{"formula": "potassium calcium cadmium telluride (K2CaCd2Te4)", "sg": "C2/m", "xc": "HSE06 hybrid DFT", "computed E_g^dir [eV]": 2.112}
{"formula": "Ti4Si2CN", "sg": "P-3m1", "xc": "DFT-LDA", "cell volume per atom [A^3/atom]": 12}
{"formula": "Sc6SiC", "sg": "P2/m", "xc": "r2SCAN meta-GGA", "cell volume per atom [A^3/atom]": 22}
{"formula": "Sn3Ge7Si2", "sg": "Cm", "xc": "rev-vdW-DF2", "cell volume per atom [A^3/atom]": 26}